Computed values

Si₂CGe [R3m, no. 160] by MACE-MPA-0 (machine-learned potential) → volume 14.8 Å³/atom
Nb2Cr2CN [P4mm] by PET-OMat-S (machine-learned potential) → volume 11.6 Å³/atom
Ga3PAs2 [P3m1], Ge substituting for P (site 1 of 2), 1 in 6 by PBEsol+D3(BJ) (remark: doubtful) → net spin moment of the cell 0.159 μB, largest spin moment on one atom 0.009 μB
SnGe₃O₄ [I4mm, no. 107] by rVV10 → volume 16.0 Å³/atom
Ag₂InSn [P2₁/m, no. 11], (010) surface plane, t_film = 9.8 Å by PET-OMat-S (machine-learned potential) → surface energy 0.37 J/m2
SnP3 [R-3m], neutral Sn vacancy, 32-atom cell, Sn-rich by PET-OMat-S (machine-learned potential) → defect formation energy 1.11 eV
InTe [P-6m2], sheet, 2 layers by PBE+D3(BJ) → mean distance to the nearest neighbour 2.824 Å, height between the outermost atoms 14.30 Å, mean spacing of the layers 8.699 Å
Ti₂TaPd₃Si₂Ge [Pm, no. 6] by PBEsol → density of states within about 0.4 eV of the Fermi level 0.580 states/eV per atom, energy of mixing from Ti2TaPd3Ge3 and Ti2TaPd3Si3 in the Amm2 structure -3.978 meV/atom
InSe [R3m, no. 160], sheet, number of layers: 2 by LDA → ionization energy 5.86 eV
Ta₂NbWO₈ [Pmmm, no. 47] by LDA → volume 11.2 Å³/atom
TaW₂N₃ [P-6m2, no. 187] by PBE → lattice constant a 2.900 Å, lattice constant c 8.670 Å
IrPd₂NiGe₂ [P-4m2, no. 115], (001) surface plane, t_film = 6.4 Å by PBEsol → surface energy 1.41 J/m2
GeSiO₄ [C2, no. 5], (001) surface plane, t_film = 19.0 Å by PBEsol → surface energy 1.37 J/m2
HfTi₂Ta₂NbN₆ [Pmm2, no. 25] by PET-OMAD-S (machine-learned potential) → highest zone-centre vibration of the computed cell 632.0 cm⁻¹
chalcopyrite-type ZnGeP₂, neutral germanium vacancy, 32-atom simulation cell, with respect to the elemental phases by PBEsol → defect formation energy 4.11 eV
PbFI, neutral iodine vacancy in a sheet, 24-atom simulation cell, biaxially strained in-plane by +1.5% by PBE (remark: doubtful) → work function 3.79 eV